First-principles data

formula  case  functional  remark  Si 2p3/2 binding energy (referenced to the vacuum level of the adsorbate-free surface, calibrated to one measured line) [eV]  Si 2p3/2 relative binding energy (substrate line set to zero) [eV]
OH- and H-passivated Si(100)-2×1 (one of each per dimer, OH lining one side of the row and H the other)  surface Si atom (bonded to 3 Si, and to F of the adsorbate; 2.9 Å below the adsorbate-free surface's top heavy atom) beside reacted SF4 (split into F2S (with no bond to the surface) and 2 × F (on Si)), 0.85 nm⁻² coverage  PBEsol ΔSCF on r2SCAN+rVV10 geometries  its lab check passed, but had no case like this; the surface is metastable, as it has a lower form; other products may be lower  104.61  0.90
dehydrated a-SiO₂ (strained, exposed Si sites, 1.4 free OH nm⁻²)  surface Si atom (bonded to 4 O, and to N of the adsorbate; 1.0 Å below the adsorbate-free surface's top heavy atom) beside intact adsorbed Zr(NMe2)4, 0.69 nm⁻² coverage  HSE06 ΔSCF on r2SCAN+rVV10 geometries  its lab check passed, but had no case like this; one small patch, and a learned potential made the glass; the surface is metastable, as it has a lower form  108.54  -0.31